First-principles data

Q: What does r2SCAN+U give for a random alloy of BaCo0.5Mg0.5F4 [P1]?
A: The formation energy from the elements is -3.66 eV per atom.

Q: What does r²SCAN give for a random substitutional alloy of Zr₅Pt₂.₂₅Ir₀.₇₅ [P6₃/mcm, hexagonal]?
A: The formation energy from the elements is -0.89 eV per atom.